First-principles data

According to HSE06 hybrid DFT, Cs2Na2OIBr (space group I4mm) has an electron effective mass m* of 0.35 m₀.